Crystal & Case & Functional & Remark & Result \\
\hline
Cl-passivated Si(100)-2×1 with each dimer atom bonded to one Cl & reaction Cl* + SiH4 → H* + SiH3Cl, 1.18 nm² cell & ωB97M-V//r2SCAN+rVV10 with a CCSD(T) cluster correction & not checked against measurements & overall reaction energy, separated reactants to separated products -0.03 eV \\
reaction RuO(dmbd)* → RuO* + dmbd* on Ru(0001) & dmbd: 2,3-dimethylbutadiene & rev-vdW-DF2 & this method puts whole depositions too far uphill & reaction energy relative to isolated adsorbed species, without coadsorbate interactions -0.24 eV \\
the reaction N2H4* → 2 NH2* on Mo(110) precovered with 8.0 O per nm² & 1.12 nm² cell & r2SCAN+rVV10//rev-vdW-DF2 & not checked against measurements & reaction energy relative to isolated adsorbed species, without coadsorbate interactions -2.41 eV \\
cyclo[CH$_{2}$CH$_{2}$CH$_{2}$CH$_{2}$CHCH]_ads → cyclo[CH$_{2}$CH$_{2}$CH$_{2}$CHCHCH]_ads + H_ads at the iridium (211) surface & - & rev-vdW-DF2 & not checked against measurements & reaction energy relative to isolated adsorbed species, without coadsorbate interactions -0.95 eV \\
methylated amorphous SiO$_{2}$ with 2.8 Si-CH$_{3}$/nm² and 1.4 OH/nm² (model of SiOCH) & reaction O-H* + Ru(EtCp)2 → O-Ru(EtCp)* + EtCpH (Ru(EtCp)2 = bis(ethylcyclopentadienyl)ruthenium) at a full inhibitor layer of bis(dimethylamino)dimethylsilane (bound by SiMe2(NMe2)2 + H* → SiC4H12N* + C2H7N; 0.7 per nm²), 1.45 nm² cell & optB88-vdW//r2SCAN+rVV10 & not checked against measurements; one patch of a glass that a learned potential made; the slab may have a lower form & reaction energy with the products still adsorbed, referenced to the separated reactants 0.47 eV; overall reaction energy, separated reactants to separated products 2.01 eV \\
the reaction NHNH* → 2 NH* on W(110) & - & RPBE//rev-vdW-DF2 & not checked against measurements & reaction energy relative to isolated adsorbed species, without coadsorbate interactions -2.53 eV \\
the reaction AlH(EtCp)* → Al(EtCp)* + H* on Al/Ir-terminated IrAl(110) & - & r2SCAN+rVV10//rev-vdW-DF2 & this method puts whole depositions too far uphill & reaction energy relative to isolated adsorbed species, without coadsorbate interactions -0.50 eV \\
the reaction Ti(HI)NI2* → TiNI2* + HI* on N/Ti-terminated TiN(100) & - & optB88-vdW//rev-vdW-DF2 & this method puts whole depositions too far uphill; a bond is so stretched that an adsorbate may be little more than its pieces & reaction energy relative to isolated adsorbed species, without coadsorbate interactions 0.09 eV \\
CH$_{3}$C(O)O* → CH$_{3}$CO* + O* on Rh(111) & - & RPBE//rev-vdW-DF2 & not checked against measurements & reaction energy relative to isolated adsorbed species, without coadsorbate interactions 0.45 eV \\
reaction TaCp(CO)3* → TaCp(CO)2* + CO* on Si-terminated TaSi2(10-12) & - & optB88-vdW//rev-vdW-DF2 & this method puts whole depositions too far uphill; the surface itself rearranges & reaction energy relative to isolated adsorbed species, without coadsorbate interactions -0.56 eV \\
hydroxylated monoclinic HfO$_{2}$($\bar{1}$11) surface with terminal and bridging OH densities of 2.3 and 2.3 nm⁻², respectively & reaction O-H* + SiH3(NSi2H6) → O-SiH3* + disilazane (first ligand exchange), 1.31 nm² cell & ωB97M-V//r2SCAN+rVV10 & not checked against measurements & ΔE$_{rxn}$ from the separated reactants to the separated products, at the most favourable site found -0.75 eV \\
amorphous Si$_{2}$N$_{2}$O network & reaction Si-N + HBr → Si-Br + H-N of one molecule with one Si-N bond, at one 1.72 Å bond picked for a low transition state, with the attacked Si bonded to 1 O and 3 N, and the leaving N to 3 Si at angles of 87° and 122° to the bond & PBE0-D3(BJ) on r2SCAN+rVV10 geometries & the same calculation in r2SCAN+rVV10 missed its lab check on reaction energies; a learned potential made the glass; the attacked bond doesn't fully break & reaction energy ΔE referenced to the isolated molecule and the bare glass, negative if favorable 0.15 eV \\